Q: What does r2SCAN+rVV10 on rev-vdW-DF2 geometries give for an ordered monolayer of the thiol C4H10S (R-SH → RS* + ½ H2, R = butyl) on bare Ru(0001) substrate (grafting density 5.29 molecules/nm², 1 per simulation cell) (remark: this kind of calculation missed its lab check; such changes were mostly too negative)?
A: The work function shift ΔΦ on coating is -2.47 eV.

Task: estimate the PBEsol result for the C11b MoSi<sub>2</sub>(110)/TiN(111)/C11b MoSi<sub>2</sub>(110) junction with 3 atomic layers of N-terminated rock-salt TiN (stack listed bottom to top, 3:7:3 surface unit cells, maximum strain 0.8%, twist between close-packed rows of successive crystals 19° then 19°) (remark: the same calculation in r2SCAN missed its lab check; an idealized interface).
Answer: work of adhesion of the top MoSi<sub>2</sub> on TiN 3.54 J/m²

Q: What does PBE0-D3(BJ)//ωB97X-D3(BJ) give for the gas-phase ion-pair formation e⁻ + SnCl4(thf) → SnCl4⁻ + THF⁺ + e⁻ (thf: tetrahydrofuran) (remark: not checked against measurements)?
A: The 0 K thermochemical threshold energy is 7.05 eV.

Task: estimate the ωB97M-V/SMD//B3LYP-D4 with no outer waters result for the ligand exchange reaction [Mn(H<sub>2</sub>O)<sub>6</sub>]²⁺ + C<sub>3</sub>H<sub>4</sub>N<sub>2</sub> → [Mn(C<sub>3</sub>H<sub>4</sub>N<sub>2</sub>)(H<sub>2</sub>O)<sub>5</sub>]²⁺ + H<sub>2</sub>O in water (ligand, in any protonation state: imidazole) (remark: this method missed its lab check; the method's mean absolute error on like measurements is 8.1 log units).
Answer: log10 of the stability constant at 25 °C 1.9 and standard reaction Gibbs energy at 25 °C -10.9 kJ/mol

Task: estimate the r2SCAN+rVV10 result for bis(N,N'-diisopropylacetamidinato)manganese adsorbed on hydroxylated α-Al2O3(0001), with 15.3 bridging OH per nm² (coverage 0.73 per nm², intact).
Answer: net QTAIM charge of the adsorbate 0.03 e, adsorbate-induced shift of the vacuum level -0.08 eV and absolute Hirshfeld spin moment of the adsorbate 4.92 μB

Q: What does r2SCAN give for an In atom (bonded to 5 O; 2.72 Å from the defect) at interstitial H (charge -1; as a hydroxyl; nearest metals In at 2.4 Å, In at 2.7 Å, In at 2.7 Å, In at 2.7 Å and In at 2.8 Å) in non-crystalline In-Zn oxide of metal composition In:Zn = 5:1 (remark: such values missed their lab check, which had only other elements; a learned potential made the glass; it may ionize in a larger cell; metals trap two of the electrons, and in HSE06 such forms are almost never as stable as charge +1)?
A: The ¹¹⁵In C_Q is 167 MHz and the η (EFG) is 0.80.

Q: What does PW6B95-D3(BJ)//ωB97X-D3(BJ) give for the gas-phase reaction MoF6 + cyclo[CH2SiH2CH2SiH2] → Mo(CH2SiH2CH2SiH2F)F5 (second reactant: a molecular model of a carbosilane ring of two Si; surface modeled: a low-k organosilicate) (remark: not checked against measurements)?
A: The reaction enthalpy ΔH<sub>r</sub> (298 K) is -113.1 kJ/mol.

Q: What does r2SCAN+rVV10 give for ClF<sub>3</sub> on the clean Ti-terminated TiN(111) surface (coverage 1.08 per nm², reacted: split into Cl (on Ti) and 3 × F (on Ti), 3 Cl-F bonds opened) (remark: may include a change of the slab's magnetic state; the slab's magnetism is unchecked; the slab's magnetism is probably much exaggerated)?
A: The total Bader charge of the atoms originally in the adsorbate is -3.21 e, the change in surface work function due to the adsorbate is -0.19 eV and the absolute Hirshfeld spin moment of the adsorbate is 0.11 μB.

Task: estimate the ωB97M-V//ωB97X-D3(BJ) result for the gas-phase dissociative ionization e⁻ + EtCOMe → CH3CH2CO⁺ + CH3 + 2 e⁻ (parent molecule: 2-butanone).
Answer: 0 K thermochemical threshold energy 10.31 eV

Task: estimate the harmonic transition-state theory on RPBE//rev-vdW-DF2 result for the reaction Al(C2H5)* + H* → Al* + C2H6* on Al-terminated θ-CuAl2(001) (remark: a lower minimum lies just before the saddle).
Answer: log10(k<sub>f</sub>/s⁻¹) at 200 °C, per site at unit coverages -1.7, log10(k<sub>f</sub>/s⁻¹) at 300 °C, per site at unit coverages 0.7 and log10(k<sub>f</sub>/s⁻¹) at 400 °C, per site at unit coverages 2.5

Task: estimate the optB86b-vdW on r2SCAN geometries result for Mg diffusion by exchange with a vacancy in cubic Al<sub>3</sub>Sc (space group No. 221) (Al-site substitutional–vacancy pair, vacancy also on the Al site) (remark: not checked against measurements).
Answer: vacancy–solute binding energy, positive for attraction -0.05 eV

Q: What does harmonic transition-state theory on r2SCAN+rVV10//rev-vdW-DF2 give for the dissociation of adsorbed AlHBr into adsorbed AlH and Br on Mo(110) (remark: the same calculation in rev-vdW-DF2 missed its lab check on barriers; a bond is so stretched that an adsorbate may be little more than its pieces; no saddle, as the path falls straight to the products)?
A: The log10 of the forward rate constant in s⁻¹ at 200 °C is 12.5, the log10 of the forward rate constant in s⁻¹ at 300 °C is 12.6 and the log10 of the forward rate constant in s⁻¹ at 400 °C is 12.6.